| crystal | symmetry | case | method | remark | result |
|---|---|---|---|---|---|
| WMoSe₃Te | P3m1 | Fe-for-W substitution, substituted fraction x = 1/4 | rev-vdW-DF2 | - | total spin moment per cell 2.003 μB; maximum local spin moment 1.859 μB |
| IrCoCuAl₃ | P4mm | neutral vacant Cu site, 24-site supercell | PBEsol | doubtful | total spin moment per cell 1.32 μB |
| CaCl₂ | Fm-3m | Te-for-Cl substitution, substituted fraction x = 1/32 | PBEsol | - | total spin moment per cell 0.996 μB; maximum local spin moment 0.362 μB |
| AlInO₃ | R32 | neutral vacant In site, 40-site supercell | revPBE | - | total spin moment per cell 3 μB; maximum local spin moment 0.388 μB |
| alpha-quartz SiO₂ | P3₂21 | neutral vacant Si site, 27-site supercell | LDA | doubtful | total spin moment per cell 4 μB |
| SrHfO3 | Pnma | Ta substituting for Hf, 12.5% Ta | PBEsol | doubtful | total spin moment per cell 0.254 μB; maximum local spin moment 0.054 μB |
| K2PdCl4 | P4/mmm | neutral Cl vacancy, 28-atom cell | PBEsol | - | total spin moment per cell 1 μB; maximum local spin moment 0.506 μB |
| Th₂CeO₆ | Immm | neutral vacant Ce site, 36-site supercell | PBEsol | - | total spin moment per cell 4 μB; maximum local spin moment 0.362 μB |
| hexagonal-diamond Ge | P6₃/mmc | neutral Ge self-interstitial, 48-site supercell | r2SCAN | doubtful | total spin moment per cell 0.500 μB; maximum local spin moment 0.097 μB |
| Na₆AuCuO₄ | Cmmm | neutral vacant Na site (site 3 of 4), 48-site supercell | r2SCAN | - | total spin moment per cell 1 μB; maximum local spin moment 0.146 μB |
| MgZnO₂ | P3m1 | neutral vacant Zn site (site 2 of 2), 32-site supercell | PBEsol | doubtful: the moment doesn't fit the electron count, so bands are partly filled on this k-mesh | total spin moment per cell 1.764 μB; maximum local spin moment 0.340 μB |
| Ge₃Si₃N₈ | P-6 | In-for-Ge substitution, substituted fraction x = 1/6 | PBE | doubtful: the moment doesn't fit the electron count, so bands are partly filled on this k-mesh | total spin moment per cell 0.844 μB; maximum local spin moment 0.100 μB |
| TiVO₃ | R3c | neutral antisite vanadium on the Ti sublattice, 40-site supercell | LDA | doubtful | total spin moment per cell 1.043 μB; maximum local spin moment 1.105 μB |
| trigonal K₃NaSe₂O₈ | - | vanadium-for-Se substitution, substituted fraction x = 1/6 | PBEsol | - | total spin moment per cell 1 μB; maximum local spin moment 0.333 μB |
| MgO | Fm-3m | neutral Mg vacancy, 32-atom cell | rev-vdW-DF2 | doubtful: the moment doesn't fit the electron count, so bands are partly filled on this k-mesh | total spin moment per cell 1.826 μB; maximum local spin moment 0.143 μB |
| LaGdO₂S | P3m1 | F-for-O substitution (next to 3 Gd and 1 La), with 16.7% fluorine | r2SCAN | doubtful | total spin moment per cell 20.36 μB; maximum local spin moment 6.686 μB |